Simulation summary

tetragonal Ba3Hf2O9Ta in No. 123
functional: SevenNet-l3i5 (machine-learned potential)
VRH shear modulus G: 87.32 GPa
Young's modulus E in the Hill approximation: 222.0 GPa
c11: 308.9 GPa
c12: 91.32 GPa
c13: 89.25 GPa
c33: 299.8 GPa

trigonal Ga3InSb4 in No. 156
functional: PBE+D3(BJ)
volume: 30.4 Å³/atom

trigonal In3N4Sc in No. 156, +0.8% biaxial strain parallel to (0001)
functional: HSE06
calculated E_g: 1.58 eV

tetragonal Mg2MnO6Ti in No. 123
functional: LDA
remark: not the ground state
volume: 10.2 Å³/atom